{"formula": "GaV3O8", "sg": "#8", "xc": "r²SCAN+U", "free energy of adsorption ΔG_ads of OH [eV]": 0.06, "oxygen evolution overpotential η [V]": 1.47, "ΔG_O* − ΔG_OH* [eV]": 0.74, "abs(ΔG_O* − ΔG_OH* − 1.6 eV) [eV]": 0.86}